Calculated properties

Formula	Space group	Case	Method	Remark	Work function [eV]
ZrIrCuAl	F4̄3m	(110) surface plane, slab thickness = 8.9 Å	LDA	-	3.76
CaPd₂SiP	I4mm	(100) surface plane, slab thickness = 6.2 Å	r²SCAN	-	4.01
ZrSeTe	-	neutral tellurium vacancy (V_Te) in a sheet, calculated in a cell of 48 atoms	LDA	-	5.07
Zr₃RhN	-	slab cut parallel to the (110) plane, ~9 Å thick, indexed on the ordered crystal's axes	HSE	doubtful: this k-mesh is coarse for a metal	3.34
Ag₇Zn₂Ga₂	Imm2	(010) surface plane, slab thickness = 11.7 Å	GGA-PBEsol	-	4.32
La₂PtGa	P2₁/m	(010) surface plane, slab thickness = 10.8 Å	r²SCAN	-	3.07
Hf₄NbN₅	I4/m	(001) surface plane, slab thickness = 4.5 Å	GGA-PBEsol	-	2.90
AuZnGe	F4̄3m	(110) surface plane, slab thickness = 10.7 Å	optPBE-vdW	-	4.76